Calculated properties

At the GGA-PBEsol level, CoZn (#187) shows a lattice constant a of 2.558 Å, a lattice constant c of 4.101 Å, a density of 8.884 g/cm³, a mean distance to the nearest neighbour of 2.527 Å and a shortest distance between two atoms of 2.527 Å.
At the LDA level, a neutral Ga vacancy (site 1 of 6) in Ga3SbAs2 (P3m1) (48-atom cell, from the pure elements) (remark: doubtful: it includes the strain energy of another functional's geometry) shows a defect formation energy of 3.1 eV.
At the MACE-MPA-0 (machine-learned potential) level, Ti3InO6 (R3) shows an energy of formation of -2.7 eV per atom.
At the LDA level, a neutral missing molybdenum atom (site 3 of 3) in Mo3ReS8 (#25) (24-atom supercell, elemental reference states) (remark: doubtful: it includes the strain energy of another functional's geometry) shows a defect formation energy of 6.8 eV.